Ru on C's site in Mo2C (Pbcn) was studied in PBEsol on r²SCAN geometries (remark: not checked against measurements), where its dissolution energy of Ru with bulk Ru and diamond as reference states equals 5.39 eV.

The reaction Si-C + H2 → Si-H + H-C of one molecule with one Si-C bond in hydrogenated amorphous silicon carbonitride (SiCN:H) with 39% H (modelled as Si36N22C28H54) (at one 1.89 Å bond picked for a low product, with the attacked Si bonded to 1 H, 1 N and 2 C, and the leaving C to 1 H and 3 Si at angles of 90°, 110° and 146° to the bond) was studied in transition-state theory on r²SCAN+rVV10 (remark: not checked against measurements; the glass is a bond-switching model; may be several orders of magnitude too high; no tunnelling or back reaction), where its log10 of the rate constant in s⁻¹ from the pre-reaction complex at 25 °C equals -30.2 and its lg r at 25 °C (reaction frequency r per bond in s⁻¹, gas uptake equilibrated at 1 bar) equals -31.6.

stepped Rh(211) with one Rh atom at a depth of 0.7 Å replaced by Cl (Cl shifts off the site during geometry optimization) was studied in r²SCAN+rVV10 on rescaled rev-vdW-DF2 geometries (remark: the same calculation in rev-vdW-DF2 missed its lab check on pure metals; the slab may have a lower magnetic state; metastable, as the impurity lies lower away from the site), where its formation energy of substitutional Cl on the Rh site relative to HCl(g) − 1/2 H2(g) and Rh(s) equals -0.10 eV and its energy change on moving the impurity to this site from an equivalent site 4.5 Å below the surface equals -3.72 eV.

Within GGA-PBEsol, wurtzite Al0.67Sc0.33N with P on 8.33% of the anion sites (stress-free, one quasi-random Al32Sc16P4N44 cell, single domain) (remark: not checked against measurements) is found to have an elastic tensor component C11 of 274 GPa, an elastic tensor component C12 of 142 GPa, an elastic tensor component C13 of 112 GPa, an elastic tensor component C33 of 218 GPa and an elastic tensor component C44 of 82 GPa.